Calculated properties

Formula & Space group & Method & Remark & Formation energy [eV/atom] \\
\hline
PdSTaTe3 & P3m1, no. 156 & PET-OMat-S (machine-learned potential) & doubtful: it includes the strain energy of another functional's geometry & -0.3 \\
In4AlAsSb4 & R3m & PET-MAD-S 1.6+D3(BJ) (machine-learned potential) & - & -0.2 \\
SO2 & Aea2 & r2SCAN+D3(BJ) & - & -1.1 \\
Lu2O7Si2 & Fd-3m, no. 227 & r²SCAN & - & -3.4 \\
Ga2Al2PSbAs2 & Fmm2 & HSE06 & - & -0.5 \\
Au2Bi2Sn & P2_1/m, no. 11 & PBEsol & - & 0.0 \\
CLaSi2V2 & P4/mmm, no. 123 & LAK & doubtful: it includes the strain energy of another functional's geometry & -0.6 \\
Cu5Sn & C2, no. 5 & LDA & doubtful: it includes the strain energy of another functional's geometry & 0.0 \\
HgMgSe4Te2Zn4 & Cm, no. 8 & SevenNet-l3i5 (machine-learned potential) & - & -0.6 \\
Ba2CaF6 & Immm & AM05 & doubtful: it includes the strain energy of another functional's geometry & -3.8 \\
Be4GaIr & F-43m, no. 216 & r²SCAN & - & -0.5 \\
Zr2AgCu & P4mm & TM & doubtful: the cell isn't fully relaxed & -0.1 \\